PBEsol predicts that the sodium actinium lutetium selenide Na2AcLuSe4 [P2/m] (remark: without LO-TO splitting) has a highest-frequency Γ mode without LO–TO splitting of 179 1/cm.